DFT results

With PET-OMat-S (machine-learned potential), we obtain for Zr2Pd4ZnAl (P-3m1, trigonal) an elastic stiffness constant C44 of 35.59 GPa, a Voigt-Reuss-Hill Poisson ratio ν_VRH of 0.354, an isotropic aggregate VP of 4.881 km/s, a vt (polycrystal) of 2.323 km/s and a Debye temperature ΘD from the average sound velocity of 300.6 K.

With SevenNet-l3i5 (machine-learned potential), we obtain for Ti2RhPtGa2 (P-6m2, hexagonal) an elastic stiffness constant C44 of 15.12 GPa, a Voigt-Reuss-Hill Poisson ratio ν_VRH of 0.434, an isotropic aggregate VP of 4.593 km/s, a vt (polycrystal) of 1.570 km/s and a Debye temperature ΘD from the average sound velocity of 213.7 K.

With PET-OMat-S (machine-learned potential), we obtain for Cs2MgTiTe4 (I-42m) an elastic stiffness constant C44 of 5.07 GPa, a Voigt-Reuss-Hill Poisson ratio ν_VRH of 0.291, an isotropic aggregate VP of 2.366 km/s, a vt (polycrystal) of 1.284 km/s and a Debye temperature ΘD from the average sound velocity of 124.4 K.

Calculations on K3SeO4H (P-43m, cubic) with DFT-LDA yield an elastic stiffness constant C44 of 19.84 GPa, a Voigt-Reuss-Hill Poisson ratio ν_VRH of 0.301, an isotropic aggregate VP of 4.541 km/s, a vt (polycrystal) of 2.422 km/s and a Debye temperature ΘD from the average sound velocity of 308.0 K.

Calculations on In4GaAl3Sb8 (I-4m2, tetragonal) with DFT (PBEsol) yield an elastic stiffness constant C44 of 31.53 GPa, a Voigt-Reuss-Hill Poisson ratio ν_VRH of 0.281, a Vickers hardness (empirical model) of 3.712 GPa, an isotropic aggregate VP of 3.941 km/s, a vt (polycrystal) of 2.176 km/s and a Debye temperature ΘD from the average sound velocity of 228.2 K.

With PET-MAD-S 1.6 (machine-learned potential), we obtain for KAuH2 (R-3m, rhombohedral) (remark: doubtful: it relaxed to a cell whose proportions differ from the given one's by over 8%) an elastic stiffness constant C44 of 6.45 GPa, a Voigt-Reuss-Hill Poisson ratio ν_VRH of 0.300, an isotropic aggregate VP of 2.147 km/s, a vt (polycrystal) of 1.147 km/s and a Debye temperature ΘD from the average sound velocity of 138.0 K.

With PET-MAD-S 1.6 (machine-learned potential), we obtain for InGa3P2Sb2 (P-4m2, tetragonal) an elastic stiffness constant C44 of 45.37 GPa, a Voigt-Reuss-Hill Poisson ratio ν_VRH of 0.256, a Vickers hardness (empirical model) of 5.159 GPa, an isotropic aggregate VP of 4.533 km/s, a vt (polycrystal) of 2.597 km/s and a Debye temperature ΘD from the average sound velocity of 290.7 K.

With PET-OMAD-S (machine-learned potential), we obtain for Sc2InGaN4 (R-3m, rhombohedral) an elastic stiffness constant C44 of 73.47 GPa, a Voigt-Reuss-Hill Poisson ratio ν_VRH of 0.305, an isotropic aggregate VP of 7.122 km/s, a vt (polycrystal) of 3.772 km/s and a Debye temperature ΘD from the average sound velocity of 563.4 K.

Calculations on Mg2SiTe4 (I-42m, tetragonal) with PET-MAD-S 1.6 (machine-learned potential) yield an elastic stiffness constant C44 of 17.07 GPa, a Voigt-Reuss-Hill Poisson ratio ν_VRH of 0.306, an isotropic aggregate VP of 3.099 km/s, a vt (polycrystal) of 1.637 km/s and a Debye temperature ΘD from the average sound velocity of 167.1 K.

Calculations on In3Al2N2As3 (R3m, rhombohedral) with MACE-MPA-0 (machine-learned potential) yield an elastic stiffness constant C44 of 24.79 GPa, a Voigt-Reuss-Hill Poisson ratio ν_VRH of 0.338, a Vickers hardness (empirical model) of 4.159 GPa, an isotropic aggregate VP of 4.706 km/s, a vt (polycrystal) of 2.329 km/s and a Debye temperature ΘD from the average sound velocity of 280.8 K.

With PET-OMat-S (machine-learned potential), we obtain for Ti2Ru4NiAl3 (P4mm, tetragonal) an elastic stiffness constant C44 of 85.34 GPa, a Voigt-Reuss-Hill Poisson ratio ν_VRH of 0.279, an isotropic aggregate VP of 6.435 km/s, a vt (polycrystal) of 3.562 km/s and a Debye temperature ΘD from the average sound velocity of 492.7 K.

With PET-OMAD-S (machine-learned potential), we obtain for In4AlPAs4 (I-4m2, tetragonal) an elastic stiffness constant C44 of 37.32 GPa, a Voigt-Reuss-Hill Poisson ratio ν_VRH of 0.294, a Vickers hardness (empirical model) of 4.182 GPa, an isotropic aggregate VP of 4.309 km/s, a vt (polycrystal) of 2.326 km/s and a Debye temperature ΘD from the average sound velocity of 259.3 K.